- VMnC (P21212): r2SCAN meta-GGA max. atomic moment 2.18 μ_B, magnetization 0.64 T, absolute DOS spin polarization at E_F 42 %, energy gain of the FM state over the most stable alternative spin configuration 24 meV per magnetic atom
- FeSb3O6 (Ia-3): r²SCAN+U+rVV10 net magnetization 0.00 μB/atom
- Y2MoO5 (P42/m): r2SCAN meta-GGA formation energy per atom -3.20 eV/atom
- CaCdVO3Te (P21): r2SCAN meta-GGA formation energy per atom -2.17 eV/atom